DFT results

chalcopyrite ZnSiAs2 [I-42d], temperature: 900 / Boltzmann equation in r²SCAN+rVV10 / isotropic average of the lattice thermal conductivity tensor at 900 K (Boltzmann transport, r2SCAN meta-GGA) 6.29 W/(m·K) / minimum over directions of the lattice thermal conductivity κ_l at 900 K from r2SCAN Boltzmann transport 5.91 W/(m·K) / κ_ph anisotropy ratio (max/min, 900 K, r2SCAN-BTE) 1.10 / mean fractional phonon linewidth at T = 900 K from r²SCAN Boltzmann transport calculations 2.04 %
Ca2GeSiN4 [Pc], temperature: 900 / Boltzmann equation in r²SCAN / isotropic average of the lattice thermal conductivity tensor at 900 K (Boltzmann transport, r2SCAN meta-GGA) 4.27 W/(m·K) / minimum over directions of the lattice thermal conductivity κ_l at 900 K from r2SCAN Boltzmann transport 3.54 W/(m·K) / κ_ph anisotropy ratio (max/min, 900 K, r2SCAN-BTE) 1.50 / mean fractional phonon linewidth at T = 900 K from r²SCAN Boltzmann transport calculations 3.68 % / r2SCAN BTE coherent share of κ_lat at 900 K 14.61 %